Computed values

Task: estimate the GGA-PBEsol result for La2Ni2In(100) (space group P4/mbm) (film thickness 3.8 Å).
Answer: workfunction 2.48 eV